DFT results

At the r2SCAN+rVV10 level, a surface Hf atom (bonded to 6 O; 0.8 Å below the adsorbate-free surface's top heavy atom) beside intact adsorbed C2H4 on bare monoclinic HfO2(001) (coverage 0.95 per nm²) (remark: the surface is metastable, as it has a lower form; a bond of the surface opens) shows a shortest Hf-O bond distance of 2.03 Å and a distance from Hf to its farthest bonded O neighbor of 2.22 Å.